Calculated properties

At the r²SCAN level, orthorhombic Nb₂Ca₂O₇ (Cmc2₁, orthorhombic) shows a Frohlich constant for electrons of 4.86, a conduction-band polaron binding energy of 347 meV and an effective LO phonon energy ħω_LO of 69 meV.
At the r2SCAN+rVV10 and r2SCAN level, hexagonal BiK₃ (P6₃/mmc, hexagonal) shows a Frohlich constant for electrons of 0.616, a conduction-band polaron binding energy of 6.7 meV, a polaron mass for electrons of 0.11 m_e and an effective LO phonon energy ħω_LO of 11 meV.
According to r²SCAN, monoclinic CsC₂N₅ (C2/c, monoclinic) has a Frohlich constant for electrons of 14.8, a Frohlich coupling strength for holes of 14.8 and an effective LO phonon energy ħω_LO of 15 meV.
According to r²SCAN, orthorhombic CaGe₂O₅ has a Frohlich constant for electrons of 1.33, a conduction-band polaron binding energy of 109 meV, a polaron mass for electrons of 0.42 m_e and an effective LO phonon energy ħω_LO of 80 meV.
According to r²SCAN, monoclinic CaGe₂F₆ (C2/c, monoclinic) has a Frohlich constant for electrons of 9.50, a Frohlich coupling strength for holes of 10.4 and an effective LO phonon energy ħω_LO of 33 meV.
According to r²SCAN, triclinic KHSeO₃ (P-1, triclinic) has a Frohlich constant for electrons of 5.12, a conduction-band polaron binding energy of 234 meV, a Frohlich coupling strength for holes of 8.03 and an effective LO phonon energy ħω_LO of 43 meV.
At the r2SCAN+rVV10 and r2SCAN level, rhombohedral Sb₂SeS₂ (R-3m, rhombohedral) shows a Frohlich constant for electrons of 0.662, a conduction-band polaron binding energy of 15 meV, a polaron mass for electrons of 0.24 m_e and an effective LO phonon energy ħω_LO of 25 meV.
According to r²SCAN, IrPS (P213) has a Frohlich constant for electrons of 0.161, a conduction-band polaron binding energy of 7.9 meV, a polaron mass for electrons of 0.58 m_e, a Frohlich coupling strength for holes of 0.171, a polaron binding energy Ep (holes) of 8.4 meV and a m* (hole polaron) of 0.63 m_e.
According to r²SCAN, monoclinic IrAsP (P2₁/c, monoclinic) has a Frohlich constant for electrons of 0.312, a conduction-band polaron binding energy of 12 meV, a polaron mass for electrons of 1.1 m_e, a Frohlich coupling strength for holes of 0.188, a polaron binding energy Ep (holes) of 7.1 meV and a m* (hole polaron) of 0.38 m_e.
At the r²SCAN level, tetragonal Sn₃Ba₄O₁₀ (I4/mmm, tetragonal) shows a Frohlich constant for electrons of 1.71, a conduction-band polaron binding energy of 98 meV, a polaron mass for electrons of 0.48 m_e and an effective LO phonon energy ħω_LO of 56 meV.
According to r2SCAN+rVV10 and r2SCAN, SrSc2Se4 (Cmcm) has a Frohlich constant for electrons of 1.56, a conduction-band polaron binding energy of 43 meV, a polaron mass for electrons of 0.77 m_e, a Frohlich coupling strength for holes of 1.48, a polaron binding energy Ep (holes) of 43 meV and a m* (hole polaron) of 0.76 m_e.
At the r²SCAN level, hexagonal RbGe₃TaO₉ (P-6c2, hexagonal) shows a Frohlich constant for electrons of 2.64, a conduction-band polaron binding energy of 168 meV, a polaron mass for electrons of 1.0 m_e, a Frohlich coupling strength for holes of 7.55 and an effective LO phonon energy ħω_LO of 61 meV.
At the r²SCAN level, rhombohedral Ba₃B₂O₆ (R-3c, rhombohedral) shows a Frohlich constant for electrons of 2.91, a conduction-band polaron binding energy of 138 meV, a polaron mass for electrons of 0.91 m_e and an effective LO phonon energy ħω_LO of 45 meV.
According to r²SCAN, tetragonal InGeSbO₆ (P4₂nm, tetragonal) has a Frohlich constant for electrons of 1.05, a conduction-band polaron binding energy of 78 meV, a polaron mass for electrons of 0.27 m_e, a Frohlich coupling strength for holes of 2.78, a polaron binding energy Ep (holes) of 214 meV and a m* (hole polaron) of 2.9 m_e.
According to r²SCAN, CuGeIrS4 (Imma) has a Frohlich constant for electrons of 0.286, a conduction-band polaron binding energy of 7.5 meV, a polaron mass for electrons of 0.47 m_e, a Frohlich coupling strength for holes of 0.398, a polaron binding energy Ep (holes) of 10 meV and a m* (hole polaron) of 0.63 m_e.
According to r2SCAN+rVV10 and r2SCAN, trigonal Cd₂SrSb₂ (P-3m1, trigonal) has a Frohlich constant for electrons of 0.298, a conduction-band polaron binding energy of 5.8 meV, a polaron mass for electrons of 0.12 m_e, a Frohlich coupling strength for holes of 0.371, a polaron binding energy Ep (holes) of 7.3 meV and a m* (hole polaron) of 0.26 m_e.